Computed values

- Mg₃Ni₈In (R3m, rhombohedral): DFT-r2SCAN occupation n_3d per Ni atom 8.9, occupied Ni 3d band center relative to the Fermi level -1.90 eV, occupation n_5s per In atom 1.4, occupied In 5s band center relative to the Fermi level -6.75 eV, occupation n_5p per In atom 2.7, occupied In 5p band center relative to the Fermi level -4.09 eV
- BaCuCrF7 (Cc): r2SCAN+U occupation n_5p per Ba atom 6.0, VBM-referenced center of mass of the occupied Ba 5p partial DOS -10.00 eV, occupation n_3d per Cu atom 9.1, VBM-referenced center of mass of the occupied Cu 3d partial DOS -3.02 eV, occupation n_3d per Cr atom 3.9, VBM-referenced center of mass of the occupied Cr 3d partial DOS -2.07 eV
- Fe₂RhPd₂Pt (Pmc2₁, orthorhombic): DFT-r2SCAN occupation n_3d per Fe atom 6.4, occupied Fe 3d band center relative to the Fermi level -3.87 eV, occupation n_4d per Rh atom 8.3, occupied Rh 4d band center relative to the Fermi level -2.66 eV, occupation n_4d per Pd atom 9.3, occupied Pd 4d band center relative to the Fermi level -3.17 eV
- Tl₂CaSnO₆ (R3, rhombohedral): DFT-r2SCAN occupation n_6s per Tl atom 0.8, VBM-referenced center of mass of the occupied Tl 6s partial DOS -4.96 eV, occupation n_6p per Tl atom 0.7, VBM-referenced center of mass of the occupied Tl 6p partial DOS -2.37 eV, occupation n_5s per Sn atom 0.6, VBM-referenced center of mass of the occupied Sn 5s partial DOS -5.62 eV
- C₄H₆N₂O₄S (P1̄, triclinic): r2SCAN+rVV10 occupation n_2p per N atom 3.4, VBM-referenced center of mass of the occupied N 2p partial DOS -5.45 eV, occupation n_3p per S atom 1.3, VBM-referenced center of mass of the occupied S 3p partial DOS -5.88 eV
- ScCo₂In (Pmma, orthorhombic): DFT-r2SCAN occupation n_5p per In atom 2.6, occupied In 5p band center relative to the Fermi level -3.02 eV
- C₁₃H₁₁ClCuN₃ (Cmc2₁, orthorhombic): r2SCAN+rVV10 occupation n_3d per Cu atom 9.7, VBM-referenced center of mass of the occupied Cu 3d partial DOS -0.91 eV, occupation n_2p per C atom 2.6, VBM-referenced center of mass of the occupied C 2p partial DOS -5.71 eV, occupation n_2p per N atom 3.8, VBM-referenced center of mass of the occupied N 2p partial DOS -5.87 eV
- Hf₃Zr₂As₂ (C2/m, monoclinic): DFT-r2SCAN occupation n_5d per Hf atom 3.2, occupied Hf 5d band center relative to the Fermi level -2.05 eV, occupation n_4d per Zr atom 3.1, occupied Zr 4d band center relative to the Fermi level -1.77 eV, occupation n_4s per As atom 1.4, occupied As 4s band center relative to the Fermi level -12.18 eV
- Rb₂KV₂F₇ (I4/mmm, tetragonal): r2SCAN+U occupation n_2p per F atom 5.7, VBM-referenced center of mass of the occupied F 2p partial DOS -5.94 eV
- Ti12ZnSn3 (Pmmm): DFT-r2SCAN occupation n_3d per Ti atom 3.0, occupied Ti 3d band center relative to the Fermi level -1.27 eV, occupation n_3d per Zn atom 9.9, occupied Zn 3d band center relative to the Fermi level -6.98 eV, occupation n_5s per Sn atom 1.4, occupied Sn 5s band center relative to the Fermi level -8.36 eV
- C₂₀H₁₂CuN₂O₄ (P2₁/c, monoclinic): r2SCAN+rVV10 occupation n_2p per C atom 2.7, VBM-referenced center of mass of the occupied C 2p partial DOS -5.47 eV, occupation n_2p per O atom 4.7, VBM-referenced center of mass of the occupied O 2p partial DOS -3.60 eV
- Sr₂Pb₂Cu₂RuO₈Cl (P4/mmm, tetragonal): r2SCAN+U occupation n_4d per Ru atom 5.6, VBM-referenced center of mass of the occupied Ru 4d partial DOS -4.67 eV, occupation n_2p per O atom 5.1, VBM-referenced center of mass of the occupied O 2p partial DOS -2.93 eV, occupation n_3p per Cl atom 5.5, VBM-referenced center of mass of the occupied Cl 3p partial DOS -2.28 eV
- La₂NiRh₄Sb₃ (P4̄m2, tetragonal): DFT-r2SCAN occupation n_4d per Rh atom 8.5, occupied Rh 4d band center relative to the Fermi level -2.66 eV, occupation n_5s per Sb atom 1.5, occupied Sb 5s band center relative to the Fermi level -10.28 eV, occupation n_5p per Sb atom 3.3, occupied Sb 5p band center relative to the Fermi level -3.83 eV
- Pd₉Au₂Bi₄ (P3̄m1, trigonal): DFT-r2SCAN occupation n_6p per Bi atom 3.1, occupied Bi 6p band center relative to the Fermi level -4.01 eV
- Ba₈PtGa₂ (C2/m, monoclinic): r2SCAN+rVV10 occupation n_4p per Ga atom 3.2, occupied Ga 4p band center relative to the Fermi level -0.88 eV
- K₂NaSnCl₅ (Cmc2₁, orthorhombic): r2SCAN+rVV10 occupation n_3p per K atom 6.0, VBM-referenced center of mass of the occupied K 3p partial DOS -12.52 eV, occupation n_5s per Sn atom 1.9, VBM-referenced center of mass of the occupied Sn 5s partial DOS -4.71 eV, occupation n_5p per Sn atom 1.4, occupation n_3p per Cl atom 5.6